According to DFT (PBEsol), BaSr4Mg4 (space group I4/mmm) (remark: doubtful) has a near-Fermi-level density of states (DOS, window half-width ≈ 0.2 eV) of 1.101 states/eV per atom. At the DFT (r2SCAN) level, orthorhombic NiGe (space group Pnma) (-1% biaxial strain in the (001) plane) shows a near-Fermi-level density of states (DOS, window half-width ≈ 0.2 eV) of 0.286 states/eV per atom and a mean in-plane stress (negative in compression) of -2.748 GPa. At the DFT (PBEsol) level, PbHgZnTe3 (space group I4mm) (under 1 GPa pressure) shows a near-Fermi-level density of states (DOS, window half-width ≈ 0.2 eV) of 0.454 states/eV per atom. According to LDA+SOC, YbPd2Pt (space group P4/mmm) (-0.8% biaxial strain in the (001) plane) (remark: doubtful: the average over energy may be far from the value at the Fermi level itself, and can even change the other way) has a near-Fermi-level density of states (DOS, window half-width ≈ 0.2 eV) of 4.400 states/eV per atom. At the HISS level, Fe2WCSn (space group P4/mmm) (biaxial ε∥ = -2%, (001) plane) shows a near-Fermi-level density of states (DOS, window half-width ≈ 0.2 eV) of 0.211 states/eV per atom, a degree of spin polarisation around EF of -73.85 % and a largest local magnetic moment (spin contribution) of 2.473 Bohr magnetons. According to DFT (r2SCAN), HfZrN2 (space group P-6m2) (initial space group P3m1) has a near-Fermi-level density of states (DOS, window half-width ≈ 0.2 eV) of 0.257 states/eV per atom and a total-energy difference E − E_P-6m2 of 0.00 meV atom⁻¹. At the DFT (r2SCAN) level, MgLa3O (space group Pm-3m) (-1% uniaxial strain along [001]) shows a near-Fermi-level density of states (DOS, window half-width ≈ 0.2 eV) of 0.720 states/eV per atom, a strain energy per atom of 0.767 meV atom⁻¹ and a uniaxial tensile stress (negative in compression) of -0.880 GPa. At the DFT (PBEsol) level, Sc4Pt2PdNi (space group R-3m) shows a near-Fermi-level density of states (DOS, window half-width ≈ 0.2 eV) of 0.669 states/eV per atom. According to WC, RhCu (space group P3m1) (under 2 GPa pressure) has a near-Fermi-level density of states (DOS, window half-width ≈ 0.2 eV) of 1.060 states/eV per atom and a mean Fermi speed of 3.355 10⁵ m/s. According to MGGAC, TiCr2 (space group Fd-3m) (remark: doubtful: the k-mesh, or the interpolation on it, may be too coarse) has a near-Fermi-level density of states (DOS, window half-width ≈ 0.2 eV) of 0.477 states/eV per atom. According to LDA+SOC, CaPtPd2 (space group P4/mmm) has a near-Fermi-level density of states (DOS, window half-width ≈ 0.2 eV) of 0.943 states/eV per atom and a mean Fermi speed of 3.198 10⁵ m/s. According to DFT (PBEsol), IrCo2NiAl4 (space group R-3m) has a near-Fermi-level density of states (DOS, window half-width ≈ 0.2 eV) of 0.435 states/eV per atom, a degree of spin polarisation around EF of 6.76 % and a largest local magnetic moment (spin contribution) of 0.485 Bohr magnetons. According to rMGGAC, CuS (space group R3m) has a near-Fermi-level density of states (DOS, window half-width ≈ 0.2 eV) of 0.826 states/eV per atom. According to OFR2, iron disilicide (FeSi2) (space group Fm-3m) has a near-Fermi-level density of states (DOS, window half-width ≈ 0.2 eV) of 0.869 states/eV per atom and a mean Fermi speed of 4.195 10⁵ m/s. According to DFT (PBEsol), Fe5Co3NiPd (space group Cm) (-0.75% uniaxial strain along [010]) has a near-Fermi-level density of states (DOS, window half-width ≈ 0.2 eV) of 0.826 states/eV per atom, a degree of spin polarisation around EF of -62.83 %, a largest local magnetic moment (spin contribution) of 2.762 Bohr magnetons, a strain energy per atom of 0.395 meV atom⁻¹ and a uniaxial tensile stress (negative in compression) of -1.263 GPa. At the MS-B86bl level, Pb2CoPO6 (space group Fm-3m) shows a near-Fermi-level density of states (DOS, window half-width ≈ 0.2 eV) of 0.466 states/eV per atom, a degree of spin polarisation around EF of -91.29 % and a largest local magnetic moment (spin contribution) of 2.834 Bohr magnetons.